Simulation summary

fcc Au | DFT (PBEsol) | N(E) within ~0.4 eV of E_F: 0.278 states/eV per atom
orthorhombic YGe [Pnma], (1 0 0) surface plane, 11.8 Å film | r2SCAN+rVV10 | calculated E_g: 0.00 eV [expt.: bulk YGe (Cmcm): band gap = 0 eV (metallic, no gap)]
monoclinic Ga3PAs2 [C2] | GW (G₀W₀@r2SCAN) | calculated direct band gap: 1.987 eV
triclinic WSi5C5N [P1], far pair | r2SCAN meta-GGA | a: 6.207 Å | lattice constant b: 6.280 Å | unit-cell edge length c: 6.928 Å | shortest N–N distance: 4.402 Å
CaRhAl11 [P-1], neutral Al interstitial, 26-atom cell | r2SCAN+SOC | N(E) within ~0.4 eV of E_F: 0.367 states/eV per atom
tetragonal Sr2Au4Zn3Ga [P-4m2], neutral V_Zn (4-fold site), 30-atom cell | r2SCAN meta-GGA | N(E) within ~0.4 eV of E_F: 0.420 states/eV per atom
hexagonal SrCu3Si2 [P6_3/mmc], As_Si, 1 in 12 | vdW-DF3-opt1 (remark: doubtful: it includes the strain energy of another functional's geometry) | ΔE_sub: -0.27 eV
ZrPd6Bi [P4/mmm], Pb substituting for Bi, 1 in 4 | r2SCAN+SOC | N(E) within ~0.4 eV of E_F: 0.353 states/eV per atom
tetragonal Na2H4AlO4Cl [P4/nmm], neutral Al_Na, 48-atom cell, from the pure elements | r2SCAN+D4 (remark: doubtful: the cell's symmetry or starting geometry may have kept it from a lower structure) | defect formation enthalpy ΔH_f: 5.31 eV
tetragonal La5Ga2Sn [I4/mcm], neutral Sn_La (6-fold site), 32-atom cell | HISS | N(E) within ~0.4 eV of E_F: 0.607 states/eV per atom
InScO3 [P63/mmc], (11-20) surface, 6.9 Å film | DFT (PBEsol) | γ_surf: 1.23 J m⁻²
tetragonal ScPd5Ag2 [I4/mmm], (1 0 0) surface plane, 4.0 Å film | DFT (PBEsol) | γ_surf: 1.68 J m⁻²